Formula  System  Method  Remark  log10 of the Ru(0001)/SiO$_2$ uptake rate ratio at 150 °C
bare Ru(0001) vs. a-SiO$_2$ (4.1 OH/nm²)  initial uptake of tricarbonyl(trimethylenemethane)ruthenium after the inhibitor benzenethiol (100 Pa; a layer with a one-molecule gap in each cell wherever it stays), precursor pressure of 10 Pa  transition-state theory on r2SCAN+rVV10 (no better than guessing on published processes)  this method missed its lab check on sticking probabilities; first steps on ideal surfaces, not a film's selectivity; one patch of a glass that a learned potential made; the reference surface relaxed to a lower form; the slab has a lower form; this approach missed its lab check on selectivity; uptake on Ru(0001) may be too high  7.6